DFT results

r²SCAN predicts that Ba2ScHO3 (I4mm) has a mean Bader basin volume V$_{Bader}$ of Ba of 25.1 Å^3, a mean Bader basin volume V$_{Bader}$ of Sc of 8.6 Å^3, a mean Bader basin volume V$_{Bader}$ of O of 15.0 Å^3 and a mean Bader basin volume V$_{Bader}$ of H of 13.3 Å^3.